{"compound": "Ru(acac)2(CO)₂/O₂/NH₃ thermal ALD process for Ru on Ru(0001)", "system": "doses: 10 Pa for 2 s then 100 Pa for 10 s then 100 Pa for 10 s, with 5 s purges, acac: acetylacetonate", "method": "a mean-field microkinetic model on rev-vdW-DF2 (worse than guessing on published processes)", "remark": "this model missed its lab check; the model has no sink for the precursor's carbon, so any that stays limits growth; self-limited growth", "net Ru deposition per ALD cycle at 100 °C [atoms/nm²]": 1.3, "net Ru deposition per ALD cycle at 200 °C [atoms/nm²]": 2.0, "net Ru deposition per ALD cycle at 300 °C [atoms/nm²]": 2.4, "net Ru deposition per ALD cycle at 400 °C [atoms/nm²]": 3.0}